TlTaWO6 (Ima2) was studied in r²SCAN+rVV10, where its total magnetic moment per atom equals 0.0 μB per atom.
Within r²SCAN+rVV10, Ga4SnSb2Se (I-4, No. 82) is found to have a total magnetic moment per atom of 0.0 μB per atom.
Within r²SCAN+rVV10, AgAlSnTe4 (I-4, No. 82) is found to have a total magnetic moment per atom of 0.0 μB per atom.
Ti2BeSi2 (C2/m, No. 12) was studied in DFT (r2SCAN), where its total magnetic moment per atom equals 0.0 μB per atom.
Within r²SCAN+rVV10, CuAu-I ordered InGaAs2 is found to have a total magnetic moment per atom of 0.0 μB per atom.
Within DFT (r2SCAN), PdV47N24 (Cm, No. 8) is found to have a total magnetic moment per atom of 0.0 μB per atom.
Cs2GeCl6 (Fm-3m, No. 225) was studied in r²SCAN+rVV10, where its total magnetic moment per atom equals 0.0 μB per atom.
Within r²SCAN+U, K2Cu3Ge5O14 (P-1, No. 2) is found to have a total magnetic moment per atom of 0.0 μB per atom.